Simulation summary

At the r2SCAN level, indium telluride (In2Te) (space group Cmcm) (+2% biaxial strain in the (100) plane, other dimensions held) shows a mean nearest-neighbor separation of 3.088 Å, a shortest Te–neighbor distance in the first coordination shell of 3.066 Å and a maximum distance from Te to its first-shell neighbors of 3.252 Å. According to r2SCAN, CuAl2Se3Br (space group Cm) has a mass density of 4.202 g/cm3, a mean nearest-neighbor separation of 2.368 Å, a lattice constant a of 12.94 Å, a b lattice parameter of 3.870 Å, a unit-cell parameter c of 6.933 Å and a ∠(a, c) of the conventional cell of 98.53 degrees.